DFT results

formula	symmetry	functional	mean Bader charge (Ca) [e]	mean Bader charge (Pd) [e]	mean Bader charge (Zn) [e]
CaPdZn₃	#63	r²SCAN	1.37	-0.81	-0.19